DFT results

We ran r²SCAN on the complex formed by antisite Si on the C sublattice and F at the C position in 4H-SiC and found that its metastable transition level above valence band (+3/+2) is 0.37 eV and its metastable transition level above valence band (+2/+1) is -0.09 eV.

We ran HSE06 on Cl at the O position in Ca2MgO3 (P-3m1) (site 2d at 1/3 2/3 0.85) and found that its transition level above valence band (+1/0) is 5.68 eV and its transition level below conduction band (+1/0) is 0.05 eV.

We ran r2SCAN+U on AlVO3 (001) (P-1) (terminated by V over 3 O, from the bulk band edges) and found that its electron affinity is 2.99 eV.

When interstitial O in CuAuGa2O4 (P-6m2) (in the growth that favours it most) is calculated with r2SCAN with HSE06 band edges (remark: further charges may be stable), the formation energy with Fermi level at valence band top (charge 0) is 1.36 eV and the formation energy with Fermi level at valence band top (charge -1) is 2.87 eV.

When diopside (CaMgSi2O6) is calculated with r2SCAN with HSE06 band edges (remark: only lower bounds), the p type limit above valence band is 1.16 eV and the n type limit below conduction band is 1.23 eV.

When a Zn vacancy in ordered Cd0.8Zn0.2Se (R3m) is calculated with HSE06, the transition level above valence band (+2/0) is 0.41 eV, the transition level below conduction band (+2/0) is 1.16 eV, the transition level above valence band (0/-2) is 0.79 eV and the transition level below conduction band (0/-2) is 0.78 eV.

We ran r²SCAN on the complex formed by antisite Si on the Hf sublattice and Al at the Si position in hafnon (HfSiO4) (remark: Al_Si–Si_Hf can rearrange into a lower defect) and found that its lowest energy found relative to the nearest pair (charge -1, 4.65 Å apart) is 0.58 eV.

We ran HSE06 on CaMg2F6 (110) (C2/m) (terminated by F over F and Mg, from the bulk band edges) and found that its electron affinity is 0.99 eV.

When Se on Al's site in Mg2Al2Se5 (P-3m1) (in the growth that favours it most) is calculated with r2SCAN+rVV10 with HSE06 band edges (remark: further charges may be stable), the formation energy with Fermi level in mid gap is 0.85 eV.

When a S vacancy in HfOS (P2_13) is calculated with DD-RSH-CAM (remark: further charges may be stable), the transition level above valence band (+2/+1) is 2.52 eV, the transition level below conduction band (+2/+1) is 1.85 eV, the transition level above valence band (+1/0) is 2.91 eV and the transition level below conduction band (+1/0) is 1.45 eV.

When a dilute Ge solute in HgTe (F-43m) is calculated with r2SCAN+rVV10 (remark: it replaces Hg; with a chemical potential of -0.32 eV for the replaced atom), the heat of solution from its element is 0.82 eV.

When Sn on Bi's site in BiZn2VO6 (P-1) is calculated with r2SCAN with HSE06 band edges (remark: further charges may be stable), the zero phonon line (hole capture at charge -1) is 2.27 eV, the relaxation energy (hole capture at charge -1) is 0.76 eV, the mean phonon energy (hole capture at charge -1) is 51 meV, the lower bound on the Huang Rhys factor (hole capture at charge -1) is 14.9, the classical barrier to nonradiative capture (hole capture at charge -1) is 0.74 eV and the emission peak if radiative (hole capture at charge -1) is 1.50 eV.

When N on O's site in Ba2MgMoO6 (Fm-3m) is calculated with DD-RSH-CAM (remark: further charges may be stable), the transition level above valence band (+3/+2) is 1.53 eV, the transition level below conduction band (+3/+2) is 2.96 eV, the transition level above valence band (+2/-1) is 2.35 eV and the transition level below conduction band (+2/-1) is 2.14 eV.

When In on Ge's site next to In on Ge's site in diamond-cubic Ge (Fd-3m) is calculated with HSE06, the transition level above valence band (0/-1) is 0.27 eV, the transition level below conduction band (0/-1) is 0.48 eV, the transition level above valence band (-1/-2) is 0.56 eV and the transition level below conduction band (-1/-2) is 0.18 eV.

We ran r2SCAN+rVV10 on Ba3As4 (101) (Fdd2) (terminated by 2 As over 3 Ba, from the bulk band edges) and found that its electron affinity is 3.08 eV.

We ran r2SCAN+rVV10 with HSE06 band edges on S vacancy in Hg3TeS2 (Cc) (site 4a at 0.39 0.26 0.64, in the growth that favours it most) (remark: further charges may be stable) and found that its formation energy with Fermi level at valence band top (charge +2) is -0.05 eV, its formation energy with Fermi level at valence band top (charge +1) is 0.07 eV and its formation energy with Fermi level at valence band top (charge 0) is 0.19 eV.

When the complex formed by Li at the Ga position and C at the O position in β-Ga2O3 is calculated with r²SCAN (remark: C_O–Li_Ga(-1) has rearranged away from the named sites; C_O–Li_Ga(-2) has rearranged away from the named sites), the transition level above valence band (-1/-2) is 2.82 eV.

When SrC2-II (11-1) (C2/c) (terminated by Sr over C) is calculated with r²SCAN, the outer atoms move out from slab middle (Sr) is -0.23 Å.

When KTlBr4 (101) (Pnna) (terminated by Br over Tl, Br, Br, Br and K, from the bulk band edges) is calculated with r2SCAN+rVV10, the electron affinity is 6.03 eV.

When CaNbO4 (100) (P-1) (terminated by O over O and Ca, from the bulk band edges) is calculated with HSE06, the ionization energy is 7.87 eV.

We ran r²SCAN on the (110) surface of Cu2HgSiS4 (Pmn21) (ending in HgS over CuS) and found that its tensile surface stress averaged over directions is -0.4 N/m.

We ran r2SCAN with HSE06 band edges on interstitial S in ordered Cd0.5Zn0.5S (Pmc2_1) (in the growth that favours it most) and found that its formation energy with Fermi level in mid gap is 1.35 eV.

When the (010) surface of BaCu2SnSeS3 (P1) (ending in half a plane of Ba over S, from the bulk band edges) is calculated with HSE06, the electron affinity is 2.10 eV.

We ran r2SCAN+rVV10 with HSE06 band edges on antisite Ga on the Mg sublattice in AgMgGaSe3 (Cm) and found that its transition level above valence band (+1/0) is 1.27 eV and its transition level below conduction band (+1/0) is 0.03 eV.